DFT results

r2SCAN gives tetragonal gallium antimonide (GaSb) in I4̄m2 a near-Fermi-level density of states (DOS, window half-width ≈ 0.2 eV) of 0.354 states/eV per atom and an average vF of 12.83 10⁵ m/s.
LAK predicts that orthorhombic AlMo in Cmme has a near-Fermi-level density of states (DOS, window half-width ≈ 0.2 eV) of 0.607 states/eV per atom and an average vF of 4.909 10⁵ m/s.